Simulation summary

formula	symmetry	method	result
C11H8FNO	No. 2	r²SCAN+rVV10	average Bader charge of C 0.20 e; average Bader charge of H 0.13 e; average Bader charge of O -1.21 e; average Bader charge of N -1.34 e; average Bader charge of F -0.70 e
PuAgCd	P-6m2	r2SCAN	average Bader charge of Pu 0.92 e; average Bader charge of Ag -0.59 e; average Bader charge of Cd -0.33 e